Calculated properties

When polar orthorhombic (Pca21) ZrO2 with Y on 3.12% of the cation sites and Cl on 1.56% of the anion sites (all stresses relaxed to zero, one SQS model Zr31YO63Cl, homogeneous (not domain-wall) switching with polar and spacer layers swapped) is calculated with r²SCAN+rVV10 (remark: this method missed its lab check; another path to the same state is lower; real films switch at far lower fields), the theoretical intrinsic coercivity from the steepest slope of the polarization-reversal path, forward is 13.8 MV/cm and the intrinsic coercive field for backward switching, from the steepest slope of the energy path is 11.1 MV/cm.

We ran RPBE on r²SCAN geometries on V in solid solution in zirconium diboride (space group No. 191) (chemical potentials bounded by the elemental phases or spontaneous vacancy formation, competing compounds not considered) (remark: the same calculation in r2SCAN missed its lab check; may not be converged with the cell's size; this route is in doubt) and found that its equilibrium activation energy for diffusion by the Zr vacancy mechanism, relative to its most stable site (Zr-rich limit) is 10.09 eV and its B-rich equilibrium activation enthalpy of diffusion via V_Zr, with its most stable site as the zero of energy is 7.10 eV.

When Ta on Cd's site in Mg3CdTe4 (space group P-43m) (an ordered alloy) is calculated with r²SCAN+rVV10 (remark: the spin is unsure), the Ta site-projected magnetic moment inside the PAW augmentation sphere, defect charge 0 is 1.77 μ_B.

We ran r²SCAN+rVV10 on polar orthorhombic (Pca21) ZrO2 with Ge on 3.12% of the cation sites and Ti on 3.12% of the cation sites (fully relaxed, one Zr30GeTiO64 SQS, uniform switching through the tetragonal P4_2/nmc structure) (remark: not checked against measurements) and found that its polarization switching barrier is 26.1 meV per formula unit, its ΔE between final and initial polarization states, E_final − E_initial, with dopants kept on their original sites is 4.3 meV per formula unit and its switched charge density along c divided by two (P_s) is 48.1 μC/cm2.